First-principles data

- Y2Fe3Al (space group R-3m): r²SCAN net magnetization 0.00 Bohr magnetons per atom
- NbSbTe (space group C2/m): r²SCAN+rVV10 net magnetization 0.00 Bohr magnetons per atom
- InZnAsSe (space group R3m): r²SCAN+rVV10 net magnetization 0.00 Bohr magnetons per atom
- La4MgMo2O12 (space group R-3): HSE06 net magnetization 0.00 Bohr magnetons per atom
- MgAg2SiSe3S (space group P1): r²SCAN net magnetization 0.00 Bohr magnetons per atom
- IrNiO4 (space group Cmmm): r²SCAN net magnetization 0.00 Bohr magnetons per atom
- CdBe2Se3 (space group Cc): r²SCAN net magnetization 0.00 Bohr magnetons per atom
- CoLaSi3 (space group I4mm): r²SCAN net magnetization 0.00 Bohr magnetons per atom
- TiSe (titanium monoselenide) (space group P-6m2): r²SCAN net magnetization 0.00 Bohr magnetons per atom
- cubic Mn7SrO12: r²SCAN net magnetization 1.35 Bohr magnetons per atom
- CeNiSb (space group F-43m): r²SCAN (remark: the magnetic order is undecided) net magnetization 0.32 Bohr magnetons per atom
- V3Ni3Li4Sb2O16 (space group Cm): r²SCAN+U (remark: the magnetic order is undecided) net magnetization 0.04 Bohr magnetons per atom
- perovskite lanthanum rhodate: r²SCAN net magnetization 0.00 Bohr magnetons per atom
- InNi2Y (space group Pmma): revTPSS net magnetization 0.00 Bohr magnetons per atom
- half-Heusler RhTiSb: r²SCAN net magnetization 0.00 Bohr magnetons per atom
- Ba2NiZn (space group R3m): r²SCAN+rVV10 net magnetization 0.00 Bohr magnetons per atom
- NbMgSc (space group P4/nmm): r²SCAN net magnetization 0.00 Bohr magnetons per atom
- Th3Cr2N6 (space group I4/mmm): r²SCAN net magnetization 0.00 Bohr magnetons per atom
- FeBa3O5 (space group Pnma): HSE06 net magnetization 0.00 Bohr magnetons per atom
- Mo4N3 (space group Imm2): r²SCAN net magnetization 0.00 Bohr magnetons per atom
- 2H-tantalum diselenide (space group P6_3/mmc): rev-vdW-DF2 net magnetization 0.00 Bohr magnetons per atom
- Pt2Si3 (space group P6_3/mmc): r²SCAN net magnetization 0.00 Bohr magnetons per atom
- Y2Rh3Ge5 (space group Ibam): r²SCAN (remark: the magnetic order is undecided) net magnetization 0.01 Bohr magnetons per atom
- GaZn2CuTe4 (space group I-42m): HSE06+D3 net magnetization 0.00 Bohr magnetons per atom